DFT results

When Mg5RhAg in P4/mmm, no. 123 is calculated with DFT-LDA, the N(E) within ~0.2 eV of EF is 0.419 states/eV per atom.
When Sc4Pt3In in R-3m, no. 166 is calculated with GGA-PBEsol, the N(E) within ~0.2 eV of EF is 0.672 states/eV per atom, the Hill shear modulus is 33.99 GPa, the E_VRH is 93.64 GPa, the elastic stiffness c11 is 187.8 GPa, the elastic stiffness c12 is 110.0 GPa and the elastic stiffness c13 is 88.48 GPa.
When W2Mo2Ni in P1, no. 1 (under biaxial strain of +1.5% in the (001) plane, other dimensions fixed) is calculated with GGA-PBEsol (remark: doubtful: it relaxed to a cell whose proportions differ from the given one's by over 8%), the N(E) within ~0.2 eV of EF is 1.056 states/eV per atom, the energy difference ΔE with respect to the unstrained lattice is 11.37 meV per atom and the average in-plane stress (tensile positive) is 8.329 GPa.
We ran r2SCAN meta-GGA on RhNi7 in Fm-3m, no. 225 and found that its N(E) within ~0.2 eV of EF is 1.201 states/eV per atom, its spin polarization around the Fermi energy is -74.19 %, its Hill shear modulus is 108.0 GPa, its E_VRH is 278.9 GPa, its elastic stiffness c11 is 314.6 GPa and its elastic stiffness c12 is 177.0 GPa.